Simulation summary

We ran r2SCAN on Hg2PoTe (space group P4/mmm) and found that its density is 10.42 g/cm³, its mean distance to the nearest neighbour is 3.083 Å, its mean distance from Po to its 6 nearest neighbours is 3.086 Å and its mean distance from Te to its 6 nearest neighbours is 3.086 Å.
We ran HISS on a neutral vacancy on the silicon sublattice (VSi) (site 1 of 2) in a sheet of SiAs2 (supercell size: 48 atoms) and found that its electron affinity is 4.66 eV.
We ran PBEsol+DMFT on TiCr2 (space group Fd-3m) and found that its largest lasting moment of a d shell in the paramagnet is 0.103 μB and its largest instantaneous moment of a d shell is 1.990 μB.
When Ti2CoIr3 (space group Pmn21) is calculated with LDA (remark: doubtful: it includes the strain energy of another functional's geometry), the energy of formation is -0.66 eV per atom.
We ran r2SCAN on Ga7N3SbAs3 (space group R3) and found that its energy of formation is -0.26 eV per atom.
When a sheet of MoTe2 (space group P21/m) (2 layers) is calculated with r2SCAN+D3(BJ) (remark: doubtful: the average over energy may be far from the value at the Fermi level itself, and can even change the other way), the density of states within about 0.2 eV of the Fermi level is 0.192 states/eV per atom.
When the (110) surface of ZrPtPdIn (space group F-43m) (d_slab = 4.6 Å) is calculated with r2SCAN, the work function is 4.10 eV.
We ran r2SCAN on a neutral vacancy on the iron sublattice (VFe) in FeIrO4 (space group I41md) (24-atom host supercell, chemical potentials taken from the elemental phases) and found that its defect formation energy is 5.38 eV.